Simulation summary

Within r2SCAN+rVV10, a surface Cu atom (bonded to 9 Cu, and to C of the adsorbate; 0.1 Å above the adsorbate-free surface's top heavy atom; one of 3 alike) beside intact adsorbed CH3 on bare Cu(111) slab (adsorbate coverage of 1.14 per nm²) is found to have a minimum Cu–Cu bond length of 2.49 Å, a max. Cu-Cu bond distance of 2.55 Å and a surface–adsorbate Cu–C bond length of 2.20 Å.